DFT results

| formula | space group | system | functional | remark | Zn–Si stretching force constant for the nearest Si atom [eV/Å²] | k_stretch(Zn–Si) for the 2nd–4th closest Si atoms to Zn [eV/Å²] |
|---|---|---|---|---|---|---|
| diamond cubic Si | Fd-3m | point defect Zn(Si), charge-neutral, N↑ − N↓ = 2 | r2SCAN | rough, as its electronic state depends on the k-points; sensitive to a small gap between the defect's levels | 7.1 | 3.6 |